Simulation summary

Within r2SCAN+rVV10, melt-quenched amorphous Na25O50B25 (remark: a learned potential made the glass) is found to have a longitudinal speed of sound of 4.76 km/s and a transverse speed of sound of 2.40 km/s.
melt-quenched amorphous Si-B-Na-Al-O (cation ratio Si:B:Na:Al = 50:22:18:10) was studied in r2SCAN+rVV10 (remark: a learned potential made the glass), where its longitudinal speed of sound equals 5.04 km/s and its transverse speed of sound equals 2.96 km/s.
Within r2SCAN+rVV10, melt-quenched amorphous Si28.2Al5.1B2.9O54.9N8.9 (remark: a learned potential made the glass) is found to have a longitudinal speed of sound of 6.48 km/s and a transverse speed of sound of 3.83 km/s.
Within r2SCAN+rVV10, melt-quenched amorphous Si16.7O50Na33.3 (remark: a learned potential made the glass; the cells have voids) is found to have a longitudinal speed of sound of 4.60 km/s and a transverse speed of sound of 2.61 km/s.
melt-quenched amorphous W-Nb-Ta-Pb-O (cation ratio W:Nb:Ta:Pb = 36:31:28:5) was studied in r2SCAN+rVV10 (remark: a learned potential made the glass; the cells have voids), where its longitudinal speed of sound equals 3.25 km/s and its transverse speed of sound equals 1.86 km/s.
melt-quenched amorphous Si-B-Zn-Ca-O (cation ratio Si:B:Zn:Ca = 54:27:14:5) was studied in r2SCAN+rVV10 (remark: a learned potential made the glass), where its longitudinal speed of sound equals 4.90 km/s and its transverse speed of sound equals 2.85 km/s.
melt-quenched amorphous B18.8Si18.8O56.2N6.2 was studied in r2SCAN+rVV10 (remark: a learned potential made the glass; the cells have voids), where its longitudinal speed of sound equals 4.98 km/s and its transverse speed of sound equals 2.93 km/s.
Within r2SCAN+rVV10, amorphous Si54B21Al16Y9 oxynitride with 47% N (remark: a learned potential made the glass) is found to have a longitudinal speed of sound of 7.36 km/s and a transverse speed of sound of 4.09 km/s.
Within r2SCAN+rVV10, melt-quenched amorphous B26.1Mg23.1O27.9N22.9 (remark: a learned potential made the glass) is found to have a longitudinal speed of sound of 7.12 km/s and a transverse speed of sound of 3.83 km/s.
amorphous Si80B20 oxynitride with 69% N was studied in r2SCAN+rVV10 (remark: a learned potential made the glass), where its longitudinal speed of sound equals 9.01 km/s and its transverse speed of sound equals 5.24 km/s.